Crystal  Case  Functional  Remark  Net Ir growth per cycle (300 °C) [atoms/nm²]  Net Ir growth per cycle (400 °C) [atoms/nm²]
two-step thermal ALD of Ir on the Ir(111) substrate (A: Ir(Me-amd)(CO)2, B: (CH3)3CNH2)  doses: 10 Pa for 2 s then 100 Pa for 10 s, with 5 s purges, Me-amd: N,N'-dimethylacetamidinate  a mean-field microkinetic model on rev-vdW-DF2 (worse than guessing on published processes)  this model missed its lab check; the model has no sink for the precursor's carbon, so any that stays limits growth; by-products leave only because the model's crowding weakens their binding; unlimited, CVD-like growth from an endless supply of gas, with solid C favoured  0.48  64